Calculations on cubic Ge (Fd$\bar{3}$m) (uniaxial strain ε$_{zz}$, z ⊥ (111), ε$_{xx}$ = ε$_{yy}$ = ε$_{xy}$ = 0) with RPBE (remark: not checked against measurements) yield an ideal strength in uniaxial strain (first peak of the true stress) of 10.7 GPa and an engineering tensile strain at the peak stress of 16.5 %. With RPBE, we obtain for orthorhombic TiSi$_{2}$ (Fddd) (C54 structure, b < a < c, uniaxial strain perpendicular to (100), in-plane lattice parameters fixed) (remark: not checked against measurements) an ideal strength in uniaxial strain (first peak of the true stress) of 19.6 GPa and an engineering tensile strain at the peak stress of 12 %. With RPBE, we obtain for C (Fd-3m) (in uniaxial strain normal to (111), lateral lattice held) (remark: not checked against measurements) an ideal strength in uniaxial strain (first peak of the true stress) of 79.1 GPa and an engineering tensile strain at the peak stress of 12.8 %. With r2SCAN, we obtain for cubic CoSi$_{2}$ (Fm$\bar{3}$m) (fluorite-type structure, in uniaxial strain normal to (100), lateral lattice held) (remark: not checked against measurements; run without spin, though a magnetic state lies lower at the highest stress; in r2SCAN an instability sets in before the peak) an ideal strength in uniaxial strain (first peak of the true stress) of 37.4 GPa, an engineering tensile strain at the peak stress of 48 % and a ratio of the ideal strength to the longitudinal modulus of 0.140. With HSE06 on r2SCAN geometries, we obtain for rhombohedral LiNbO$_{3}$ (R3c) (LiNbO$_{3}$-type crystal, 1D strain normal to (0001), transverse cell dimensions held constant) (remark: not checked against measurements; in r2SCAN an instability sets in before the peak) an ideal strength in uniaxial strain (estimated at r2SCAN's peak strain) of 23.4 GPa. Calculations on cubic Ta (Im$\bar{3}$m) (uniaxial strain ε$_{zz}$, z ⊥ (100), ε$_{xx}$ = ε$_{yy}$ = ε$_{xy}$ = 0) with r2SCAN (remark: not checked against measurements; in r2SCAN an instability sets in before the peak) yield an ideal strength in uniaxial strain (first peak of the true stress) of 35.8 GPa, an engineering tensile strain at the peak stress of 51 % and a ratio of the ideal strength to the longitudinal modulus of 0.133. Calculations on cubic TiN (Fm$\bar{3}$m) (uniaxial strain ε$_{zz}$, z ⊥ (111), ε$_{xx}$ = ε$_{yy}$ = ε$_{xy}$ = 0) with PBEsol (remark: not checked against measurements; in r2SCAN an instability sets in before the peak) yield an ideal strength in uniaxial strain (first peak of the true stress) of 101.2 GPa and an engineering tensile strain at the peak stress of 45 %. With RPBE, we obtain for Cu (Fm-3m) (in uniaxial strain normal to (111), lateral lattice held) (remark: not checked against measurements; in r2SCAN an instability sets in before the peak) an ideal strength in uniaxial strain (first peak of the true stress) of 18.9 GPa and an engineering tensile strain at the peak stress of 21 %. Calculations on monoclinic HfO$_{2}$ (P2$_{1}$/c) (baddeleyite, a < b < c, β = 100°, uniaxial strain perpendicular to (001), transverse lattice vectors fixed) with HSE06 on r2SCAN geometries (remark: not checked against measurements) yield an ideal strength in uniaxial strain (estimated at r2SCAN's peak strain) of 16.7 GPa. With RPBE, we obtain for tetragonal MoSi$_{2}$ (I4/mmm) (C11b-type, uniaxial deformation normal to the (110) plane, zero transverse strain) (remark: not checked against measurements; in r2SCAN an instability sets in before the peak) an ideal strength in uniaxial strain (first peak of the true stress) of 36.6 GPa and an engineering tensile strain at the peak stress of 21 %.